Computed values

Co₈N [P4/mmm] was studied in DFT (r2SCAN), where its maximum local magnetic moment equals 2.08 μ_B, its saturation magnetic polarisation Js equals 1.74 T, its magnitude of the spin polarisation P at the Fermi energy equals 75 % and its energy advantage of parallel spin alignment over the best alternative arrangement equals 22.1 meV per magnetic atom.
Within DFT (r2SCAN), UNpAlB6 [Pbam] is found to have a maximum local magnetic moment of 2.93 μ_B, a saturation magnetic polarisation Js of 0.00 T and a magnitude of the spin polarisation P at the Fermi energy of 0.0 %.
K₂Cr₃Cl₂F₆ [P2₁/c] was studied in r2SCAN+U, where its maximum local magnetic moment equals 3.09 μ_B, its saturation magnetic polarisation Js equals 0.00 T and its energy advantage of parallel spin alignment over the best alternative arrangement equals -13 meV per magnetic atom.
Within DFT (r2SCAN), Mn₆Ir₂N [C2/m] is found to have a maximum local magnetic moment of 3.77 μ_B, a saturation magnetic polarisation Js of 0.79 T, a magnitude of the spin polarisation P at the Fermi energy of 2 % and an energy advantage of parallel spin alignment over the best alternative arrangement of -321 meV per magnetic atom.
Ba₃NiO₄ [I4/mmm] was studied in r2SCAN+U (remark: the magnetic order is undecided), where its maximum local magnetic moment equals 1.66 μ_B, its saturation magnetic polarisation Js equals 0.15 T and its energy advantage of parallel spin alignment over the best alternative arrangement equals 0.0 meV per magnetic atom.
LiMgMnH₆ [I-4m2] was studied in DFT (r2SCAN), where its maximum local magnetic moment equals 1.46 μ_B, its saturation magnetic polarisation Js equals 0.00 T and its energy advantage of parallel spin alignment over the best alternative arrangement equals -10 meV per magnetic atom.
Cu3Mn2O6 [P-1] was studied in r2SCAN+rVV10, where its maximum local magnetic moment equals 2.59 μ_B, its saturation magnetic polarisation Js equals 0.54 T, its magnitude of the spin polarisation P at the Fermi energy equals 100 % and its energy advantage of parallel spin alignment over the best alternative arrangement equals 38.5 meV per magnetic atom.
Within DFT (r2SCAN), Co₇Ga [Fm-3m] is found to have a maximum local magnetic moment of 1.95 μ_B, a saturation magnetic polarisation Js of 1.56 T, a magnitude of the spin polarisation P at the Fermi energy of 69 % and an energy advantage of parallel spin alignment over the best alternative arrangement of 123 meV per magnetic atom.